Cr₃GaC₂ (No. 194) by GGA-PBEsol → electronic DOS in a window of about ±0.4 eV centered on the Fermi energy 0.985 states/eV per atom, spin polarisation of the electronic states near the Fermi level 7.35 %, polycrystalline shear modulus in the Voigt-Reuss-Hill approximation 112.9 GPa, isotropic Young's modulus in the Voigt–Reuss–Hill (VRH) scheme 285.8 GPa, elastic stiffness constant C11 336.3 GPa, elastic stiffness constant C12 107.5 GPa